formula & system & method & remark & ground-state q$_{Bader}$(Hf) [e] & Bader charge of Hf with the core hole (hole charge included) [e] & max–min spread in initial-state Hf 4f7/2 chemical shifts among like atoms [eV] \\
\hline
OH-terminated m-HfO$_2$(-111) (terminal OH: 2.3 nm⁻², bridging OH: 2.3 nm⁻²) & surface Hf atom (bonded to 6 O, and to F of the adsorbate; 1.5 Å below the adsorbate-free surface's top heavy atom; one of 2 alike) beside reacted F2 (split into 2 × F (on Hf)), coverage 0.76 per nm² & r²SCAN on r²SCAN+rVV10 geometries & other products may be lower & 2.68 & 2.85 & 0.16 \\